amorphous form of InGaZnO₄, O atom (neighbours In at 2.08 Å (which has 5 O), In at 2.08 Å (5 O), In at 2.18 Å (5 O); 2.66 Å from the defect) at an O vacancy (charge +1; the missing O was bonded to 2 In and 2 Zn; nearest metals Zn at 1.9 Å, In at 2.1 Å, In at 2.4 Å, Ga at 3.0 Å and Zn at 3.4 Å); r²SCAN (remark: not checked against measurements; a learned potential made the glass; it may ionize in a larger cell; this form is never the stable one in HSE06); isotropic ¹⁷O hyperfine coupling -44.2 MHz; principal ¹⁷O hyperfine value (smallest in size) -36.4 MHz; principal ¹⁷O hyperfine value (middle in size) -36.6 MHz; principal ¹⁷O hyperfine value (largest in size) -59.4 MHz